{"formula": "CsHgBiF6", "sg": "P312", "xc": "HISS", "computed smallest direct gap [eV]": 5.761, "shear modulus (Hill average) [GPa]": 6.18, "Young's modulus (Hill average) [GPa]": 16.92, "elastic constant C11 [GPa]": 44.21, "elastic constant C12 [GPa]": 35.22, "elastic constant C13 [GPa]": 13.92}
{"formula": "BaCu4As2", "sg": "R-3m", "xc": "r²SCAN+rVV10", "remark": "doubtful: it includes the strain energy of another functional's geometry", "formation energy [eV per atom]": -0.41}
{"formula": "TaW5", "sg": "Cmmm", "case": "-3.6% uniaxial strain along [001]", "xc": "hybrid DFT (HSE06)", "computed band gap [eV]": 0.00}
{"formula": "CsIn2", "sg": "Imma", "xc": "hybrid DFT (HSE06)", "density of states within about 0.2 eV of the Fermi level [states/eV per atom]": 0.700, "shear modulus (Hill average) [GPa]": 7.48, "Young's modulus (Hill average) [GPa]": 19.47, "Poisson's ratio (Hill average)": 0.301, "longitudinal speed of sound in a polycrystal [km/s]": 2.208, "transverse speed of sound in a polycrystal [km/s]": 1.177}
{"formula": "Pb4MgS5", "sg": "R-3m", "xc": "DFT-PBEsol", "formation energy [eV per atom]": -0.71}
{"formula": "Zn3S2Se", "sg": "P3m1", "case": "(0001) plane strained biaxially by +1.5%", "xc": "DFT-PBEsol", "lattice constant a [Å]": 3.912, "lattice constant c [Å]": 9.361, "density [g/cm³]": 4.541, "mean distance to the nearest neighbour [Å]": 2.346, "shortest distance from Se to its first shell of neighbours [Å]": 2.419, "longest distance from Se to its first shell of neighbours [Å]": 2.443}
{"formula": "ordered SrCaCdAsSb0.5P0.5", "sg": "Cm", "xc": "SOGGA", "volume [Å³ per atom]": 26.4}
{"formula": "AuAsCO", "sg": "P21/m", "xc": "r²SCAN+D3(BJ)", "hole mass (harmonic mean over directions) [m_e]": 0.386, "shear modulus (Hill average) [GPa]": 6.16, "Young's modulus (Hill average) [GPa]": 16.02, "Poisson's ratio (Hill average)": 0.300}